First-principles data

## amorphous InGaZnO4 of low density (4.75 g/cm³), H atom (of a hydroxyl; nearest O at 1.000 and 1.70 Å; its O has Ga at 1.87 Å (which has 4 O), Ga at 1.90 Å (4 O)) at interstitial H (charge +1; as a hydroxyl; nearest metals Ga at 2.5 Å, Ga at 2.5 Å, Zn at 2.6 Å, In at 2.9 Å and In at 3.2 Å)
r²SCAN results
remark: such values missed their lab check, which had only other elements; a learned potential made the glass; the structure isn't a minimum in HSE06
quadrupole coupling C_Q of ²H: 0.193 MHz
field-gradient asymmetry η: 0.12